When fluorine substituting for oxygen in amorphous indium gallium zinc oxide (In:Ga:Zn = 2:3:1) (O site, pre-defect nearest-neighbor distances 1.88 Å (Ga), 2.02 Å (Ga), 2.12 Å (Zn), 2.22 Å (In)) is calculated with HSE (remark: a learned potential made the glass; not checked against measurements; one site in one model; includes a lasting rearrangement of the glass), the ΔE_rxn of O vacancy filling (½F2 reference, charge +2 → +1, EF = EC, negative when favored) is -4.56 eV.

When the complex of substitutional Cl_Ni with off-centre O_Ni in intermetallic NiAl (space group Pm-3m) (CsCl-type structure, 108-site supercell, pair separation 3.03 Å, lattice-site separation 2.86 Å, no shared host neighbors, O coordinated by 4 Al and 1 Ni) is calculated with PBEsol on rescaled r2SCAN geometries (remark: not checked against measurements; may include binding to the vacancy beside O; the interaction reaches far, so further shells and periodic images may matter), the binding energy Eb (positive values indicate an attractive interaction) is 0.457 eV.

When the point defect P_S in zinc-blende ZnS (space group F-43m) (charge +3, C1 symmetry, local vibrational mode: the highest of 4 found about its light atoms, mainly a stretch of S-P) is calculated with PBEsol at r2SCAN's lattice (remark: the defect has a further local mode, which wasn't calculated; the cell may be too small), the harmonic vibrational frequency (64-site supercell, single k-point) is 430 cm^-1.

We ran HSE on the Ta_Hf–N_O pair in monoclinic HfO2 (space group P21/c) (charge -1, spin 1/2, on the O site with 4 Hf at a mean 2.20 Å, about C1 symmetry, nucleus: Hf with 6 O at 2.06 to 2.26 Å and 1 N at 2.11 Å, 3.48 Å from the atom with the most spin) (remark: hardly checked against measurements for such a metal; the isotropic part lacks core polarization) and found that its A_iso(¹⁷⁷Hf) is 20.7 MHz and its axial part (A∥ − A_iso)/2 of the ¹⁷⁷Hf hyperfine tensor is -0.58 MHz.

We ran HSE on the P_Si–Hf_Si pair in α-quartz SiO2 (space group P3221) (charge 0, spin 1/2, about C1 symmetry, nucleus: O with 1 P at 1.58 Å and 1 Hf at 1.98 Å, 1.58 Å from the atom with the most spin) (remark: this charge is never the stable one) and found that its isotropic ¹⁷O hyperfine constant A_iso is -11.4 MHz, its A_dip(¹⁷O) (A∥ = A_iso + 2A_dip) is -3.28 MHz, its ¹⁷O nuclear quadrupole coupling e²Qq/h is -5.55 MHz, its EFG asymmetry parameter η is 0.30, its net unpaired spin inside the atomic Voronoi polyhedron is 0.018 electrons and its atomic s spin population ρs (PAW sphere) is 0.001 electrons.

When Pt on Al's site in alpha-Al2O3 (space group R-3c) (charge +2, spin 1/2, about C1 symmetry, nucleus: O with 3 Al at 1.92 to 2.11 Å and 1 Pt at 1.95 Å, 1.95 Å from the atom with the most spin) is calculated with HSE, the p-projected spin magnetization within the atom's PAW sphere is 0.031 electrons.

When the reaction I(g) → I(surface) on I-covered InP(110) at a coverage of 1.4 I atoms/nm², starting from the clean surface (lateral cell area of 1.47 nm²) is calculated with r2SCAN+rVV10 (remark: this method missed its lab check on metals), the average ΔE of reaction over the coverage range from zero to the present coverage is -2.24 eV.

We ran r2SCAN+rVV10//rev-vdW-DF2 on SiH3SiH2 adsorbed on Ru/Si-terminated CsCl-type RuSi(110) precovered with 14.4 F per nm² (0.97 nm² cell) (remark: the same calculation in rev-vdW-DF2 missed its lab check on clean surfaces; the surface itself rearranges; the layer rearranges into a lower form than its reference; an adsorbed state may be short-lived; a bond is so stretched that an adsorbate may be little more than its pieces; the search may have missed a lower arrangement of the layer; may include a further rebuilding of the surface; the layer is metastable; the clean surface was searched harder than the layer) and found that its ΔE_ads relative to the clean surface (positive = weaker adsorption) is 2.33 eV.

When the point defect Au_Hf in ordered Hf0.5Zr0.5O2 (space group Pc) (M_tot = 1 μ_B at q = -2, M_tot = 0 μ_B at q = -3) is calculated with DD-r2SCAN + one-dimensional multiphonon theory with HSE06 coupling (remark: it has rearranged away from the named sites; one vibration describes it poorly; depends on where the coupling is taken; such values missed their lab check badly, and real capture can be far faster), the σn (direct multiphonon, 300 K, q = -2) is 2.7e-23 cm².

When the reaction Ge-S + HCl → Ge-Cl + H-S of one molecule with one Ge-S bond in amorphous phase of GeS2 (one typical bond, r = 2.21 Å, θ(Ge–S–Ge) = 98°, nearest neighbors of attacked Ge: 4 S, of leaving S: 2 Ge) is calculated with transition-state theory on r2SCAN+rVV10 (remark: not checked against measurements; a learned potential made the glass; leaves out any barrier to the bond's final parting; no tunnelling or back reaction), the log10 of the pre-exponential factor in s⁻¹ at 900 °C, including the zero-point contribution is 13.0.

When an O atom (bonded to 3 In; 3.11 Å from the defect) at an O vacancy (charge +2; the missing O was bonded to 1 In and 2 Zn; nearest metals Zn at 2.1 Å, Zn at 2.1 Å, In at 2.5 Å, In at 3.4 Å and Zn at 3.5 Å) in amorphous oxide of In and Zn in the atomic ratio 1:1 is calculated with HSE06 on r2SCAN geometries (remark: such values missed their lab check; a learned potential made the glass), the ¹⁷O quadrupole coupling constant (C_Q) is 5.70 MHz.

When a Ga atom (bonded to 5 O; 3.73 Å from the defect) at interstitial H (charge +1; as a hydroxyl; nearest metals Ga at 2.3 Å, Ga at 2.6 Å, Ga at 2.7 Å, Ga at 2.7 Å and Ga at 2.9 Å) in amorphous Ga2O3 is calculated with HSE06 on r2SCAN geometries (remark: such values missed their lab check; a learned potential made the glass), the ⁷¹Ga quadrupole coupling constant (C_Q) is -11.9 MHz.